DFT results

We ran a learned potential, on slabs that it relaxed and DFT didn't on Sc₄S₃ (Cmmm) and found that its area-weighted surface energy of the Wulff shape (MLIP-relaxed slabs, no DFT relaxation) is 0.93 J/m2, its surface area share of the dominant form in the equilibrium morphology (slabs relaxed by ML potential, not DFT) is 66 %, its equilibrium crystal shape (ECS) flatness (slabs relaxed by ML potential, not DFT) is 1.01, its equilibrium morphology elongation (slabs optimised with an ML potential, not with DFT) is 1.04 and its equilibrium morphology sphericity (slabs optimised by ML potential, not by DFT) is 0.82. We ran the study of a defect in DD-RSH-CAM (with r²SCAN+rVV10's lattice and size correction) on the point defect Ag_Sn in Ag₂HgSnTe₃S (Cm) and found that its defect acceptor ionization energy EA − EV from DD-RSH-CAM is 0.19 eV and its min(ET − EV, EC − ET) for the deepest defect level in DD-RSH-CAM is 0.19 eV. When a (010)-oriented NbPdB surface (Cmcm) is calculated with r²SCAN, the ΔE_H* (r2SCAN) is -0.501 eV. We ran GGA-PBEsol on a (211)-oriented LiRh₂Si₂ surface (P4/mbm) and found that its work function φ is 4.47 eV. We ran r²SCAN on K₂VS₂F (P3̄m1) and found that its equilibrium crystal shape (ECS) elongation is 1.066, its flatness of the minimum-surface-energy crystal shape is 1, its weighted surface energy of the Wulff shape is 0.30 J/m2 and its E_f of a 5 nm nanoparticle is -1.804 eV atom⁻¹. We ran r²SCAN on Ag₂MgGeS₄ (Pc) and found that its formation energy from the elements is -0.66 eV atom⁻¹. When Sr₂Ag₃Sn (Pmc2₁) is calculated with r²SCAN, the total magnetic moment per atom is 0.00 μB/atom. When Ge₃TeSe₂ (P3m1) is calculated with HSE06+D3, the formation energy from the elements is -0.17 eV atom⁻¹.